## Y₂AgSn [P4/mmm]
LDA+SOC results
remark: doubtful: it includes the strain energy of another functional's geometry
energy of formation: -0.5 eV/atom

## Ta6Mo [I4/mmm], (101) surface, 9.6 Å film
WC results
theoretical band gap: 0.0 eV

## CaAg2Sn [Pmmn], Sr substituting for Ca, 1 in 8
N12 results
density of states within about 0.4 eV of the Fermi level: 0.258 states/eV per atom

## ZnSb2 [P21/c], (100) surface, 9.8 Å film
HSEsol+SOC results
ionization energy: 4.7 eV

## RuIrNi₂Al₄ [R3̄m], In(Ir) defect, 1 in 4
PET-MAD-S 1.6 (machine-learned potential) results
substitution energy: 3.6 eV

## Zr₅InPb₃ [P6₃/mcm], Sc(Zr) defect (7-fold site), 1 in 20
TM results
density of states within about 0.4 eV of the Fermi level: 0.720 states/eV per atom

## ZrPd₁₄Bi [P4/mmm]
SOGGA results
density of states within about 0.4 eV of the Fermi level: 1.069 states/eV per atom

## FePt2, (10-10) film, about 13 Å thick, with Mn for the outermost Fe
HISS results
net moment: 1.5 μB/atom

## MgPb₂S₃ [Immm]
HSE06 results
energy of formation: -0.8 eV/atom

## Ba6Ni5O15 [R32], Ge substituting for Ni (site 3 of 3), 1 in 5
r2SCAN results
lattice constant a: 9.973 Å
lattice constant c: 12.80 Å
mean distance from the doped site to its 6 nearest neighbours: 1.894 Å
change in volume per atom: 1.428 %

## TaMo₂ [P4/mmm], V(Mo)⁰ defect (next to 10 Mo and 4 Ta), 24-atom cell
HSEsol results
density of states within about 0.4 eV of the Fermi level: 0.558 states/eV per atom

## SnPtO₄ (010) [Cmmm], 13.2 Å film
optB88-vdW results
remark: doubtful
work function: 6.4 eV